compound & symmetry & case & functional & remark & result \\
\hline
Pb2GeCl6 & R-3m & - & rVV10 & - & harmonic mean of the directional hole effective masses 1.810 m0; Voigt–Reuss–Hill shear modulus 8.76 GPa; Young's modulus E in the Hill approximation 23.03 GPa; C$_{11}$ 41.14 GPa; C$_{12}$ 16.07 GPa \\
C4H2N4S4 & C2/c & at 4.5 GPa & rVV10 & doubtful & harmonic mean of the directional hole effective masses 2.807 m0 \\